Simulation summary

According to HSE, a single Cl-for-O substitution in a low-density model of amorphous InGaZnO₄ at 5.53 g/cm³ (at an O site originally bonded to Ga at 1.86 Å, Zn at 1.94 Å, In at 2.32 Å, In at 2.40 Å, Fermi level at the conduction band minimum, against ½Cl2 and ½O2) (remark: a learned potential made the glass; not checked against measurements; one site in one model; the ion has left its site, so it's more like an interstitial near a neutral vacancy; includes a lasting rearrangement of the glass) has an E_f (q = -1) of 2.55 eV.